Simulation summary

[DFT-r2SCAN] ScRh3Ge2 in P6_3/mmc: bulk resistivity times mean free path along the axis where the product is largest = 32.9 ×10⁻¹⁶ Ω m²